Calculated properties

* Au2Ag7Ga2 (space group C2/m), (010) surface, 8.0 Å film: HISS (remark: doubtful) density of states N(E) averaged over approximately EF ± 0.2 eV 0.279 states/eV per atom
* Ba₄SSe₃ (space group R3̄m, No. 166): PBEsol (remark: without LO-TO splitting) highest-frequency Γ mode without LO–TO splitting 210 cm⁻¹
* Li2AlGaSe4 (space group Pc): PBEsol directional harmonic mean hole mass ⟨1/mh*⟩⁻¹ 0.480 mₑ
* CuAl7 (space group P4/mmm), Ag substituting for Cu, 1 in 8: PBEsol density of states N(E) averaged over approximately EF ± 0.4 eV 0.369 states/eV per atom
* WPd12 (space group Im-3): r2SCAN a-axis length 7.386 Å
* Ga₃InLa₄O₁₂ (space group P1̄, No. 2): PBEsol volume per atom 12.4 Å^3/atom
* FeCuCa₂O₃Se (space group P4/nmm, No. 129): HSE06 net magnetization 0.62 μB/atom
* GaSF (space group R3m, No. 160), two-dimensional crystal, layer count 2: TASK (remark: doubtful) E_vac − E_VBM 4.03 eV